- Ga2InPAs2 in P3m1, cadmium replacing indium (CdIn), 1 in 4: PBE substitutional energy 0.55 eV
- ordered Sn0.125Ge0.75Si0.125 in P3m1, gallium replacing tin (GaSn), 1 in 4: PBEsol substitutional energy -0.36 eV
- ordered Ge2.5Si0.5N4 in R-3m, sulfur replacing nitrogen (SN) (next to 4 Ge), 1 in 16: PBE (remark: doubtful) substitutional energy 3.11 eV
- ordered Mg0.75Zn0.25O in R-3m, nitrogen replacing oxygen (NO) (next to 6 Mg), 1 in 36: r2SCAN (remark: doubtful: it includes the strain energy of another functional's geometry) substitutional energy 6.01 eV
- 1T-TaS2 in P-3m1, bromine replacing sulfur (BrS), 1 in 18: PBE+D3(BJ) substitutional energy -0.08 eV
- HfNbC2 in P3m1, P substituting for C, 1 in 18: PBE substitutional energy 0.51 eV
- HgZnS2 in P63mc, Se substituting for S (next to 1 Hg and 3 Zn), 1 in 16: PET-OMAD-S (machine-learned potential) substitutional energy 0.13 eV
- SnScSe2I in I-4m2, indium replacing tin (InSn), 1 in 5: PBE (remark: doubtful) substitutional energy 0.03 eV
- AlAg in Pm, zinc replacing aluminum (ZnAl) (site 2 of 4), 1 in 16: MACE-MPA-0 (machine-learned potential) substitutional energy 0.07 eV
- ordered Sc0.75In0.25N in C2/m, gallium replacing indium (GaIn), 1 in 4: r2SCAN substitutional energy -0.28 eV
- ordered Zr0.5Ti0.5N in P4/mmm, oxygen replacing nitrogen (ON) (next to 2 Ti and 4 Zr), 1 in 16: PBE substitutional energy -1.59 eV
- rock-salt CsCl in Fm-3m, tellurium replacing chlorine (TeCl), 1 in 16: r2SCAN substitutional energy 3.76 eV
- SnPbPCl in R3m, selenium replacing phosphorus (SeP), 1 in 7: SevenNet-l3i5 (machine-learned potential) substitutional energy -0.80 eV
- SnGe3SSe3 in Pm, bismuth replacing selenium (BiSe) (next to 2 Ge and 1 Sn), 1 in 12: PBE (remark: doubtful: it includes the strain energy of another functional's geometry) substitutional energy 1.74 eV
- Al10CoMo in R-3, platinum replacing cobalt (PtCo), 1 in 4: LDA substitutional energy -0.66 eV
- CdSn2SeTe2 in P3m1, arsenic replacing selenium (AsSe), 1 in 4: r2SCAN substitutional energy 1.08 eV